DFT results

With r²SCAN, we obtain for Hf6PtAl2 (P-62m, #189) a shear elastic modulus of 70.8 GPa, a Young's modulus of 180 GPa, a negative ratio of transverse to axial strain of 0.27, a theoretical density of 12.1 g/cc, a bulk modulus of 130 GPa and a universal anisotropy of 0.07.